DFT results

Formula	Symmetry	Case	Method	Remark	Result
a-HfO₂ with OH coverage of 6.7 nm⁻²	-	surface O atom (bonded to O and 3 Hf; 4.6 Å below the adsorbate-free surface's top heavy atom; one of 2 alike) beside reacted XeF2 (split into Xe (with no bond to the surface) and 2 × F (on Hf)), coverage 0.84 per nm²	r2SCAN on r2SCAN+rVV10 geometries	one small patch, and a learned potential made the glass; other products may be lower; less sure, as electrons probably drifted into a level that the hole pulls down	atoms-in-molecules (AIM) charge on O with the core vacancy present and its charge counted -0.42 e
gas-phase reaction MnCp(CO)2(NCMe) → MnCp(CO)2 + MeCN	-	NCMe: acetonitrile	r2SCAN-D4//PBE0-D3(BJ)	this method missed its lab check; a ground state's spin is unsure	bond dissociation energy at 298 K (as an enthalpy) 137.7 kJ/mol
2H-tungsten diselenide	-	antimony incorporated on the tungsten sublattice	r2SCAN+rVV10 with HSE06 band edges	this method missed its lab check	maximum stable charge state, q_max 0.00 e
ion-pair production in the gas phase (e + TaF₃ → TaF₂⁺ + F⁻ + e)	-	-	r2SCAN-D4//ωB97X-D3(BJ)	not checked against measurements	reaction threshold energy from thermochemistry at 0 K 11.21 eV
amorphous Ga-Zn mixed oxide with a molar Ga-to-Zn ratio of 1:1	-	O atom (bonded to 1 Ga and 3 Zn; 2.56 Å from the defect) at interstitial H (charge -1; as H on metal; nearest metals Zn at 1.7 Å, Zn at 1.9 Å, Zn at 2.3 Å, Zn at 2.8 Å and Zn at 3.0 Å)	r2SCAN meta-GGA	such values missed their lab check; a learned potential made the glass; usually not the lowest form at this charge; includes a lasting rearrangement of the glass	C_Q (e²qQ/h) of ¹⁷O 2.27 MHz; quadrupolar asymmetry 0.86
ligand-elimination step MoBr* + H* → Mo* + HBr* on Mo(111)	-	-	r2SCAN+rVV10//rev-vdW-DF2	this method puts whole depositions too far uphill	Δ_rE for separately adsorbed species 2.81 eV
wurtzite-phase ZnO(0001) layer between two rhodium (111) contacts held at the same potential	-	8 cation planes thick, fcc Rh strained to fit the film, abrupt single-domain model	spin-polarized r2SCAN+rVV10 on geometries relaxed without spin	the same calculation in r2SCAN+rVV10 missed its lab check; carriers spilled into the film in r2SCAN+rVV10, so barriers and fields reflect a pinned band edge, not the interface; includes any change in the interface's bonding	electron barrier with polarization pointing away from the electrode minus that with it pointing toward the electrode -0.70 eV
a-SiO₂ surface, OH coverage 4.1 nm⁻²	-	reaction O-SiPh(OMe)2* + H2O → O-SiPh(OH)(OMe)* + MeOH (co-reactant's ligand exchange; following O-H* + SiPh(OMe)3 → O-SiPh(OMe)2* + MeOH; the grafted Si is bonded to one O of the surface), 1.45 nm² cell	r2SCAN+rVV10	one patch of a glass that a learned potential made	d_Si-O (new bond, final state) 1.65 Å; d_H-O (new bond, final state) 0.98 Å
dissociative electron attachment to gas-phase C₂H₅Cl producing CH₂Cl⁻ and CH₃	-	parent molecule: chloroethane	PBE0-D3(BJ)//ωB97X-D3(BJ)	not checked against measurements	reaction threshold energy from thermochemistry at 0 K 3.19 eV
extra rubidium atom in CH₂-bridged organosilicate glass (SiCOH) with a CH₂ bridge fraction of 0.25	-	Fermi level at mid-gap	HSE06 on r2SCAN geometries	not checked against measurements; the glass is a bond-switching model	stable charge state q 1 e
IrH(PF₃)₂ on the silicon-terminated IrSi(011) surface, Miller index referred to axes b < a < c	-	-	rev-vdW-DF2	-	shortest Ir–Si bond length between adsorbate and surface 2.34 Å; shortest bond between an Ir atom of the adsorbate and an Ir atom of the surface 2.79 Å; shortest H–Si bond length between adsorbate and surface 1.73 Å; Ir–P bond distance in the adsorbate 2.19 Å; largest F-P bond length inside the adsorbate 1.58 Å; Ir–H bond distance in the adsorbate 1.77 Å
TaRu	#123	r2SCAN structure	PBEsol + Boltzmann transport with a constant relaxation time	the same calculation in r2SCAN missed its lab check on Hall coefficients for a constant mean free path; the lattice has imaginary phonons at 295 K in one or more functionals; the mean Hall coefficient's sign depends on the scattering that is assumed	ordinary R_H at 295 K (H ∥ a, low-field limit, negative if electron-like) 0.240 ×10⁻¹⁰ m³/C; ordinary Hall coefficient R_0 in the low-field limit (T = 295 K, H ∥ c, negative for electrons) 0.387 ×10⁻¹⁰ m³/C; 295 K ordinary Hall coeff. (low field, avg. over directions, − for electrons, + for holes) 0.289 ×10⁻¹⁰ m³/C